Calculated properties

Q: What does HSE06 give for HfNNb2 in P4/nmm?
A: The computed electronic band gap is 0.00 eV.

Q: What does SevenNet-l3i5 (machine-learned potential) give for Sr2RhNiSi2 in P-4m2?
A: The second-order elastic constant C44 is 10.38 GPa, the VRH Poisson's ratio is 0.236, the longitudinal sound velocity vl (polycrystalline) is 3.269 km/s, the polycrystalline shear wave velocity is 1.922 km/s and the Debye temperature ΘD from the average sound velocity is 217.9 K.

Task: estimate the r2SCAN result for SrYKSe3 in Cmcm (remark: doubtful: the cell may not be fully relaxed).
Answer: V/N 54.5 Å³ per atom

Task: estimate the HSE06 result for F5FeTl2 in P4/mmm.
Answer: maximum site-projected spin moment 4.315 μ_B

Q: What does vdW-DF2 give for CCr2Ni2 in R-3m (fixed Cr2Rh2C cell)?
A: The D(E) averaged from about 0.2 eV below to about 0.2 eV above EF is 1.489 states/eV per atom, the near-EF spin polarization is -15.42 % and the maximum site-projected spin moment is 0.418 μ_B.

Q: What does PBEsol give for AgF6KPt in P312?
A: The median energy of optical transitions is 6.945 eV.

Task: estimate the rev-vdW-DF2 result for Ge2Ta2W in P4/mbm.
Answer: frequency of the lowest Γ-point optical mode (negative values denote imaginary frequencies) 56.87 cm^-1

Q: What does PBEsol+DMFT give for CrN4TiV2 in Imma (Imma ordered phase, 62% dissimilar pairs)?
A: The largest long-lived d-shell local moment in the paramagnetic state is 2.113 μ_B and the largest instantaneous d-shell magnetic moment is 2.589 μ_B.

Q: What does r2SCAN give for Fe2LaO12Sr3Ta2 in P1 (spin-unpolarized)?
A: The V/N is 11.9 Å³ per atom.

Task: estimate the HSE06 result for Au2BiCl6Tl in R-3 (remark: doubtful: it relaxed to a cell whose proportions differ from the given one's by over 8%).
Answer: computed electronic band gap 3.39 eV

Q: What does r2SCAN give for CHf2S MAX phase (under biaxial strain of -3% in the (0001) plane, other dimensions fixed)?
A: The mean nearest-neighbour distance is 2.333 Å, the min. C–1NN distance is 2.244 Å and the longest C–X distance (X = first-shell neighbor) is 2.244 Å.

Q: What does PBEsol give for Nb5Ag in Cmmm (+1.6% uniaxial strain along [001])?
A: The V/N is 17.4 Å³ per atom.